- tetragonal Ag₂Fe₂Rh₈AlGa₃ (I4/mmm): GGA-PBEsol heat of formation -0.35 eV per atom
- Zr2RuGa3 (P63/mmc): r2SCAN+SOC (remark: doubtful: it includes the strain energy of another functional's geometry) heat of formation -0.66 eV per atom
- monoclinic Pd₈TeSe (C2): optPBE-vdW (remark: doubtful: it includes the strain energy of another functional's geometry) heat of formation -0.10 eV per atom
- hexagonal PbSi₄O₉ (P6̄c2): GGA-PBEsol heat of formation -2.63 eV per atom
- monoclinic Co₃Rh₂PtNi₂ (Cm): PET-OMat-S (machine-learned potential) heat of formation 0.02 eV per atom
- tetragonal Nb₄Ru₄CN₃ (I4mm): r²SCAN heat of formation -0.61 eV per atom
- orthorhombic Ca₄Nb₄SnGe₃ (Amm2): HSE (remark: doubtful: it includes the strain energy of another functional's geometry) heat of formation -0.42 eV per atom
- tetragonal NbNi₂Si₂ (I4/mmm): GGA-PBEsol heat of formation -0.66 eV per atom
- monoclinic TlIn₃Ga₄C₆ (Pm): r²SCAN heat of formation 0.81 eV per atom
- tetragonal BaPdSiGe₂ (I4mm): MACE-MPA-0 (machine-learned potential) heat of formation -0.53 eV per atom
- rhombohedral SrCaIr₃Rh (R3m): LDA (remark: doubtful: it includes the strain energy of another functional's geometry) heat of formation -0.32 eV per atom
- SrTeO4 (P2/c): LDA (remark: doubtful: it includes the strain energy of another functional's geometry) heat of formation -2.11 eV per atom
- rhombohedral lead zirconate (R3̄): HSE (remark: doubtful: it relaxed to a cell whose proportions differ from the given one's by over 8%) heat of formation -2.59 eV per atom
- LuCuSrSe3 (Cmcm): WC heat of formation -1.60 eV per atom
- trigonal BeHg₂Te₃ (P3m1): vdW-DF3-opt2 heat of formation -0.11 eV per atom
- monoclinic PtTa₂Te₃Se₃ (Cm): optPBE-vdW (remark: doubtful: it includes the strain energy of another functional's geometry) heat of formation -0.47 eV per atom